* amorphous In-Ga-O with In:Ga = 3:1, In atom (neighbours O at 2.09, 2.13, 2.19, 2.28, 2.36 and 2.38 Å; nearest metal In at 3.10 Å; 4.92 Å from the defect) at an O vacancy (charge +1; the missing O was bonded to 1 In and 2 Ga; nearest metals Ga at 1.7 Å, In at 2.1 Å, Ga at 2.1 Å, Ga at 3.2 Å and In at 3.2 Å): HSE06 on r²SCAN geometries (remark: a learned potential made the glass; this form is never the stable one in HSE06) atomic s spin population ρ_s in the PAW sphere 0.003 electrons, p-projected spin density integrated over the atomic PAW sphere 0.002 electrons, n_d↑ − n_d↓ in the atom's PAW sphere 0.000 electrons
* Si(110) surface with each topmost Si atom bonded to one H atom, etch step (*Si)(*SiH)SiF2 + HF(g) → (*Si)SiF3 + *SiH2 (HF breaking the Si-Si chain bond; once the site has reacted with 1 HF), 1.25 nm² slab model: transition-state theory on rev-vdW-DF2//r²SCAN+rVV10 (remark: r2SCAN+rVV10 missed its lab check on barriers) log10 of the reaction rate per free site in s⁻¹ from the gas phase at 1 Torr and 25 °C -12.2, log10 of the reaction rate per free site in s⁻¹ from the gas phase at 1 Torr and 250 °C -5.9, log10 of the reaction rate per free site in s⁻¹ from the gas phase at 1 Torr and 600 °C -2.4, log₁₀ of the surface reaction rate constant k (s⁻¹) from the adsorbed state at 25 °C -6.8, log₁₀ of the surface reaction rate constant k (s⁻¹) from the adsorbed state at 250 °C 0.9
* V2AlC (space group P63/mmc), interstitial Co: RPBE on r²SCAN geometries (remark: not checked against measurements) dissolution energy of Co, referenced to bulk Co 2.04 eV
* TiSi2 (space group Fddd), Si vacancy, with a the shortest axis and c the longest: DFT (r2SCAN) (remark: not checked against measurements) saddle-point volume minus initial-state volume for a jump along b 3.1 Å³, Vineyard attempt frequency along b 2.4 THz, unstable-mode frequency (magnitude) at the saddle point for diffusion along the b axis 1.5 THz
* cubic copper (Cu) (space group Fm-3m, cubic), pair of substitutional Cl and F atoms on the Cu sublattice, 2.83 Å pair in a 108-site cell, parent sites 3.57 Å apart, 4 host atoms common to both first shells: DFT (r2SCAN) (remark: this method missed its lab check on indium's pairs in Cu and Ag) E_bind (> 0 attractive, < 0 repulsive) 0.414 eV
* aqueous-phase reaction of OH⁻ with SiH2F-SiH3 (Si cluster model) that breaks the Si-Si bond, with 3 extra explicit water molecules and 1 M etchant, via an associative route: ωB97M-V/SMD//B3LYP-D4 (remark: this method missed its lab check; no saddle was found, so a constrained structure stands in for it; in ωB97M-V/SMD it lies below a neighboring minimum, so is no barrier from that side) activation free energy ΔG‡ from the isolated reactants to TS1 at 25 °C (H transfer with formation of the Si-O bond) 31.7 kJ/mol
* gaseous SnMe(NMe2)2, name: bis(dimethylamido)(methyl)tin: ωB97M-V without VV10//ωB97X-D3(BJ) (remark: not checked against measurements) isotropic static electronic polarizability 20.8 Å³
* reaction Ru(C2H5)(Cp)* → Ru(C2H5)* + (Cp)* on Ru(0001): rev-vdW-DF2 Ru-C bond length in the transition state (breaking bond) 2.84 Å, magnitude of the imaginary vibrational wavenumber at the saddle point, slab kept rigid 148 cm⁻¹, net adsorbate charge at the transition state from Bader analysis -0.29 e, ZPE(TS) − ZPE(reactant state) -0.03 eV
* 4H-SiC (000-1) surface with all dangling bonds capped by H, reaction AlCH3(g) + H* → AlH(CH3)* (insertion in a surface bond) at a surface C atom, lateral cell area of 0.98 nm²: r²SCAN+rVV10 (remark: not checked against measurements) precursor-state adsorption energy before reaction (negative = bound) -0.26 eV, ΔE_rxn from the separated reactants to the product -1.88 eV
* the gas-phase dissociative electron attachment e⁻ + Rh(OMe) → Rh⁻ + OCH3: PBE0-D3(BJ)//ωB97X-D3(BJ) (remark: not checked against measurements; an atom's spin-orbit lowering may be too small) reaction threshold energy from thermochemistry at 0 K 1.46 eV
* zinc blende GaN with Ca on 8.33% of the cation sites and Si on 8.33% of the cation sites, stress-free, one quasi-random Ga40Ca4Si4N48 cell: DFT (r2SCAN) (remark: not checked against measurements) a-axis lattice parameter 4.529 Å
* W (110), bare, reaction MoCl5 → MoCl4* + Cl* at a full inhibitor layer of aniline (bound by aniline → C6H6N* + ½ H2; 2.0 per nm²), less one molecule per cell,, 1.48 nm² slab cell, gas phase at 10 Pa: transition-state theory on r²SCAN+rVV10 (remark: not checked against measurements; with estimated vibrations) log10 of the prefactor of the reaction from the adsorbed state in s⁻¹ at 400 °C 13.2, log10 of the forward rate constant from the adsorbed state (s⁻¹) at 400 °C 11.4